DFT results

We ran a learned potential, on a structure that the potential relaxed and DFT didn't on tetragonal Zr2WRu5B2 in P4/mbm, no. 127 and found that its mean atomic volume of the structure optimised with a machine-learned potential and not with DFT is 13.47 Å³/atom, its formation energy from a machine-learning potential on its own relaxed structure without DFT relaxation is -0.595 eV atom⁻¹ and its MLIP energy above competing phases (MLIP-relaxed structure, no DFT relaxation) is -90 meV per atom. We ran r²SCAN on trigonal Ni4Al7Se2 in P-3m1, no. 164 and found that its density is 4.49 g/cm³, its signed distance to the hull of all other phases (positive above) is 126 meV per atom, its atomization energy per atom is 4.37 eV atom⁻¹ and its total DOS at the Fermi energy is 0.36 per eV per atom. We ran HSE on monoclinic GaAsO4 (gallium orthoarsenate) in C2/m, no. 12 and found that its calculated E_gap is 3.7 eV. When PdCu3As in P4/nmm is calculated with r²SCAN, the cell volume per atom is 13 Å³/atom. When cubic HfRu(CN)6 in Fm-3m, no. 225 is calculated with HSE, the calculated minimum vertical gap between the valence and conduction bands is 4.03 eV and the calculated band-gap energy (incl. SOC) is 3.73 eV. We ran r²SCAN on orthorhombic UTaN3 in Pnma, no. 62 and found that its density is 12.26 g/cm³, its signed distance to the hull of all other phases (positive above) is 21 meV per atom and its atomization energy per atom is 7.04 eV atom⁻¹. We ran r²SCAN on double perovskite La2NiTiO6 and found that its density is 6.59 g/cm³, its signed distance to the hull of all other phases (positive above) is -30 meV per atom and its atomization energy per atom is 6.63 eV atom⁻¹. We ran r²SCAN on hexagonal LaYCuPO2 in P63mc, no. 186 and found that its calculated E_gap is 0.5 eV. When monoclinic KLa4Zn2GeAsO5 in P21/m, no. 11 is calculated with r²SCAN, the cell volume per atom is 20 Å³/atom. When the (01-18) surface of Lu2Mg2Si2Te in R-3m is calculated with r2SCAN+rVV10, the surface energy γ is 0.9 J/m². When orthorhombic Ca4H5(NH)(NH2) in Pmc21, no. 26 is calculated with DD-r2SCANH, the calculated E_gap is 4.9 eV. When Ag on Sr's site in BaSr2O3 in P-3m1 is calculated with r2SCAN, against HSE06's band edges, the ionisation energy EA of the silver acceptor measured from the valence-band edge is 1.56 eV. When tetragonal OsPt3Si2 in P-4m2, no. 115 is calculated with r²SCAN, the incompressibility is 242 GPa. We ran r²SCAN on the (100) surface of PaIrSi in F-43m (remark: may be polar) and found that its surface energy γ is 1.5 J/m². We ran r²SCAN on a neutral N vacancy in Mg4Ti15ReN20 in P2/m (N-rich) and found that its defect formation enthalpy ΔHf is 0.5 eV. We ran r²SCAN on the (110) surface of TiMo2P in I-42m and found that its surface energy γ is 1.9 J/m². We ran r²SCAN on hexagonal Cs4Ta7Se14 in P-6, no. 174 and found that its modulus of elasticity in shear is 22 GPa and its Young's modulus is 57 GPa. We ran r²SCAN on a neutral O vacancy in AgMoO3 in Pm-3m and found that its change in total supercell magnetisation on introducing a vacancy is 0.00 μ_B. We ran r2SCAN+rVV10 on Rh2SnTe in P21 and found that its total magnetic moment per atom is 0.0 μB/atom. When rhombohedral NaLaTe2 in R-3m, no. 166 is calculated with r2SCAN+rVV10, the cell volume per atom is 34 Å³/atom. Experiment gives CuNb2O6 (phase not stated) a band gap of 1.9 eV. We ran HSE on CuNb2O6 in Pbcn and found that its calculated E_gap is 3.2 eV. We ran r²SCAN on a (101)-oriented surface of tetragonal Hf2Ni2Sn in P42/mnm, no. 136 (remark: on (101), next to Hf and Ni, at a higher saddle than the lowest, with the bond at 1.82 Å) and found that its r2SCAN TS energy for N2 dissociation relative to the gas-phase molecule and clean surface is -0.37 eV. When orthorhombic V4Ni2Pt3 in Immm, no. 71 is calculated with r²SCAN, the maximum on-site magnetic moment is 1.19 μ_B, the magnetization is 0.00 T, the modulus of the electron spin polarization P(EF) is 0.00 % and the FM stabilisation energy against the most favourable competing order is -28 meV per magnetic atom. We ran HSE06+TS (on r2SCAN+rVV10's structures) on 2H-gallium monosulfide (scheme: MBD-FI, parts: layers) and found that its HSE06+TS exfoliation energy is 22.0 meV/Å².